Computed values

PdEuGe₃ in I4mm by PBEsol => unit-cell edge length a 4.428 Å, length of lattice vector c 9.972 Å, volumetric mass density 8.091 g/cm^3, average nearest-neighbor distance 2.610 Å, min. internuclear distance 2.423 Å [measured: a = 4.446, c = 10.153 Å (BaNiSi3 type)]
Bi₈Zn₃La₄ in Fmm2 by PBEsol => unit-cell edge length a 9.190 Å, unit cell dimension b 9.190 Å, length of lattice vector c 20.04 Å
cubic antiperovskite rubidium auride oxide, Ag on the Au site, 1 of 7 replaced by r²SCAN => unit-cell edge length a 5.519 Å, avg. dopant–NN distance (12 neighbors) 3.940 Å, change in average atomic volume 0.553 %
Ta2Nb4As3P3 in Cm, W substituting for Nb (site 1 of 4), 1 in 12 by r²SCAN => unit-cell edge length a 12.04 Å, unit cell dimension b 3.408 Å, length of lattice vector c 10.11 Å, avg. dopant–NN distance (6 neighbors) 2.550 Å, change in average atomic volume -0.572 %
Cd₂GeAs₄ in Pnma, Zn on the As site (3-fold site), 1 of 16 replaced by r²SCAN => unit-cell edge length a 7.246 Å, unit cell dimension b 7.595 Å, length of lattice vector c 12.76 Å, avg. dopant–NN distance (3 neighbors) 2.351 Å, change in average atomic volume 1.184 %
NbFe2In in Fm-3m by PBEsol => unit-cell edge length a 6.053 Å
Sn₄InPd₃La₂ in P4̄m2 by r²SCAN => unit-cell edge length a 4.532 Å, length of lattice vector c 11.50 Å
TlPd₂Se₃ in P3̄m1 by r²SCAN => unit-cell edge length a 7.412 Å
hexagonal tungsten carbide, In on the W site, 1 of 18 replaced by r²SCAN => unit-cell edge length a 2.932 Å, length of lattice vector c 2.838 Å, avg. dopant–NN distance (6 neighbors) 2.346 Å, change in average atomic volume 1.401 %
OsRuP4 in P2/m, Mn substituting for Ru, 1 in 8 by HSE06 => unit-cell edge length a 5.084 Å, unit cell dimension b 2.879 Å, length of lattice vector c 5.883 Å, avg. dopant–NN distance (6 neighbors) 2.321 Å, change in average atomic volume -0.401 %
AlInAsSb in R3m, Ge on the Al site, 1 of 7 replaced by r²SCAN => unit-cell edge length a 4.361 Å, length of lattice vector c 21.25 Å, avg. dopant–NN distance (4 neighbors) 2.666 Å, change in average atomic volume 0.929 %
Bi₄U₃ in I4̄3d, Sn on the Bi site, Sn doping level: 6.25% by PBEsol => unit-cell edge length a 9.202 Å, avg. dopant–NN distance (9 neighbors) 3.256 Å, change in average atomic volume -0.451 %
cadmium(II) sulfide (CdS) in R3m by HSE06 => unit-cell edge length a 4.166 Å, length of lattice vector c 40.72 Å
Ga₂CuPtSr in Cmme, Ge on the Ga site (5-fold site), 1 of 12 replaced by r²SCAN => unit-cell edge length a 6.210 Å, unit cell dimension b 6.187 Å, length of lattice vector c 10.04 Å, avg. dopant–NN distance (5 neighbors) 2.452 Å, change in average atomic volume -0.236 %
Ca2BiO4 in I41/amd, Sb substituting for Bi, 1 in 4 by r²SCAN => unit-cell edge length a 6.725 Å, length of lattice vector c 9.553 Å, avg. dopant–NN distance (4 neighbors) 1.904 Å, change in average atomic volume -0.813 %
PbIn₂Cl₂Br₂ in P1̄ by rVV10 => unit-cell edge length a 4.310 Å, unit cell dimension b 7.414 Å, length of lattice vector c 8.268 Å